DFT results

In2O6ScV (R3, #146) was studied in r2SCAN+U, where its elastic constant (C11) equals 311 GPa, its elastic constant (C12) equals 170 GPa, its elastic constant (C13) equals 126 GPa, its elastic constant (C33) equals 248 GPa, its elastic constant (C44) equals 44.1 GPa and its elastic constant (C14) equals 17.9 GPa.

Within r2SCAN meta-GGA, Ca3Ga2Mg (P4/mmm, #123) is found to have an elastic constant (C11) of 52.5 GPa, an elastic constant (C12) of 25.5 GPa, an elastic constant (C13) of 28.4 GPa, an elastic constant (C33) of 43.3 GPa, an elastic constant (C44) of 39.4 GPa and an elastic constant (C66) of 31.0 GPa.

MnPt7Ge2 (I4/mmm) was studied in r2SCAN meta-GGA, where its elastic constant (C11) equals 280 GPa, its elastic constant (C12) equals 182 GPa, its elastic constant (C13) equals 175 GPa, its elastic constant (C33) equals 245 GPa, its elastic constant (C44) equals 66.8 GPa and its elastic constant (C66) equals 105 GPa.

Within r2SCAN+U, Ag4CoF7 (P-1, #2) is found to have an elastic constant (C11) of 137 GPa, an elastic constant (C12) of 42.7 GPa, an elastic constant (C13) of 47.6 GPa, an elastic constant (C22) of 60.4 GPa, an elastic constant (C23) of 29.6 GPa and an elastic constant (C33) of 62.2 GPa.

Within r2SCAN meta-GGA, Ru5Ti4Zr (P4/mmm, #123) is found to have an elastic constant (C11) of 424 GPa, an elastic constant (C12) of 110 GPa, an elastic constant (C13) of 123 GPa, an elastic constant (C33) of 422 GPa, an elastic constant (C44) of 84.3 GPa and an elastic constant (C66) of 83.7 GPa.

Within r2SCAN meta-GGA, GeTi3 (I4/mmm, #139) is found to have an elastic constant (C11) of 172 GPa, an elastic constant (C12) of 125 GPa, an elastic constant (C13) of 70.8 GPa, an elastic constant (C33) of 205 GPa, an elastic constant (C44) of 85.7 GPa and an elastic constant (C66) of 122 GPa.

Within r2SCAN meta-GGA, CS5Ta4 (C2/m, #12) is found to have an elastic constant (C11) of 176 GPa, an elastic constant (C12) of 29.2 GPa, an elastic constant (C13) of 28.5 GPa, an elastic constant (C22) of 250 GPa, an elastic constant (C23) of 68.3 GPa and an elastic constant (C33) of 191 GPa.

Er2O7Si2 (C2/m, #12) was studied in r2SCAN meta-GGA, where its elastic constant (C44) equals 86.1 GPa, its elastic constant (C55) equals 92.1 GPa, its elastic constant (C66) equals 58.4 GPa, its elastic constant (C15) equals -22.5 GPa, its elastic constant (C25) equals 43.1 GPa and its elastic constant (C35) equals 15.3 GPa.

LiEuBi (Pnma) was studied in r2SCAN+rVV10, where its elastic constant (C44) equals 35.9 GPa, its elastic constant (C55) equals 29.8 GPa and its elastic constant (C66) equals 34.7 GPa.

Within r2SCAN meta-GGA, LaPt9Y2 (R-3m, #166) is found to have an elastic constant (C11) of 288 GPa, an elastic constant (C12) of 147 GPa, an elastic constant (C13) of 125 GPa, an elastic constant (C33) of 299 GPa, an elastic constant (C44) of 49.8 GPa and an elastic constant (C14) of 13.2 GPa.

Within r2SCAN meta-GGA, MnNi2Pt (P4/mmm) is found to have an elastic constant (C11) of 277 GPa, an elastic constant (C12) of 153 GPa, an elastic constant (C13) of 154 GPa, an elastic constant (C33) of 277 GPa, an elastic constant (C44) of 137 GPa and an elastic constant (C66) of 137 GPa.

O4SSn (P-1, #2) was studied in r2SCAN+rVV10, where its elastic constant (C11) equals 55.2 GPa, its elastic constant (C12) equals 29.9 GPa, its elastic constant (C13) equals 15.1 GPa, its elastic constant (C22) equals 63.2 GPa, its elastic constant (C23) equals 10.9 GPa and its elastic constant (C33) equals 44.5 GPa.